According to GLLB-SC, trigonal ordered CdS0.75Se0.25 [P3m1, No. 156] (-1% (0001) biaxial strain) has a harmonic mean of the directional hole effective masses of 0.423 m₀.
At the DFT (PBE) level, orthorhombic BAl3P2As2 [Pmm2, No. 25] shows a harmonic mean of the directional hole effective masses of 0.286 m₀, a Hill shear modulus of 50.60 GPa, an isotropic Young's modulus in the Voigt–Reuss–Hill (VRH) scheme of 126.6 GPa, a polycrystalline Poisson's ratio ν (Hill average) of 0.251 and a Vickers hardness predicted by an empirical model of 7.640 GPa.
According to DFT-LDA, rhombohedral ordered Sc0.5Al0.5N [R-3m, No. 166] (+2% (0001) biaxial strain) has a harmonic mean of the directional hole effective masses of 0.445 m₀ and an avg. in-plane stress (+ = tension) of 10.95 GPa.
At the DFT (PBEsol) level, cubic PbZrO3 [Pm-3m] (remark: doubtful) shows a harmonic mean of the directional hole effective masses of 1.605 m₀.
According to DFT (PBEsol), MgZn2O3 [P63mc] (at 6 GPa) has a harmonic mean of the directional hole effective masses of 0.678 m₀.
According to PBE+D3(BJ), cubic SbRb3 has a harmonic mean of the directional hole effective masses of 0.844 m₀.
According to TPSS, trigonal Hf2GeO6 [P-3m1, No. 164] has a harmonic mean of the directional hole effective masses of 0.987 m₀.
At the DFT-LDA level, orthorhombic ordered Hf0.5Zr0.5SnO4 [Cmm2, No. 35] shows a harmonic mean of the directional hole effective masses of 1.746 m₀.
According to GLLB-SC, double perovskite Sr2MgWO6 [I4/m, No. 87] (-2.4% (001) biaxial strain) (remark: doubtful) has a harmonic mean of the directional hole effective masses of 2.746 m₀.
According to mBJ, hexagonal Be2InN2Cl [P-6m2, No. 187] (cell parameters taken from Be2YN2Cl) (remark: doubtful) has a harmonic mean of the directional hole effective masses of 1.039 m₀.
At the RPBE level, rhombohedral AlF3 [R-3c, No. 167] (cell parameters taken from RhF3) (remark: doubtful) shows a harmonic mean of the directional hole effective masses of 2.946 m₀.
According to DFT (PBEsol), monoclinic GaNbO4 [P2/m, No. 10] has a harmonic mean of the directional hole effective masses of 1.264 m₀.
At the DFT (PBE) level, tetragonal BaTiO3 [P4mm] (remark: doubtful) shows a harmonic mean of the directional hole effective masses of 1.237 m₀.
At the DFT (PBEsol) level, monoclinic Ge2N2O [Cc, No. 9] ([010] axis strained by +1%, remaining dimensions unchanged) shows a harmonic mean of the directional hole effective masses of 1.797 m₀.
At the r2SCAN meta-GGA level, monoclinic ordered Sc0.5In0.25Al0.25N [P2/m, No. 10] (remark: doubtful) shows a harmonic mean of the directional hole effective masses of 0.470 m₀.
At the DFT-LDA level, monoclinic InGa3Al2N6 [Cm, No. 8] shows a harmonic mean of the directional hole effective masses of 0.634 m₀.